DFT results

Compound, Symmetry, Theory, Theoretical Eg [eV]
KBa2NbO5, C2, r2SCAN, 3.26
hexagonal GaNiTi, "P-62m, No. 189", PBE, 0.00